First-principles data

Ge(100)-(2×1) slab with one OH at the same end of every dimer in a row and one H at the opposite end, surface Ge atom (bonded to O and 2 Ge, and to F of the adsorbate; 1.7 Å below the adsorbate-free surface's top heavy atom) beside reacted XeF2 (split into Xe (with no bond to the surface) and 2 × F (on Ge)), coverage 0.78 per nm²
functional: r2SCAN+rVV10
remark: other products may be lower
bond length Ge-O: 1.78 Å
shortest bond length Ge-Ge: 2.41 Å
longest bond length Ge-Ge: 2.43 Å
bond length Ge-F (to the adsorbate): 1.79 Å